First-principles data

We ran HSE06 on orthorhombic Ti2Zn5Si(100) [Pbam] (8.2 Å thick) and found that its theoretical band gap is 0.00 eV.
We ran PBEsol on monoclinic Li3PTe2Se2 [Pc] and found that its average Se nearest-neighbor distance is 2.226 Å and its average Te nearest-neighbor distance is 2.456 Å.
We ran PBEsol on tetragonal TiVGe(001) [P4/nmm] (14.0 Å thick) and found that its DOS near EF (about ±0.2 eV) is 0.982 states/eV per atom, its spin polarization near EF is 27.66 % and its maximum spin magnetic moment on a single atom is 0.558 μ_B.
We ran r²SCAN+SOC on a neutral Y vacancy (VY) (18-fold site) in hexagonal YNi2Al3 [P6/mmm] (periodic cell with 36 atoms) and found that its DOS near EF (about ±0.4 eV) is 0.434 states/eV per atom.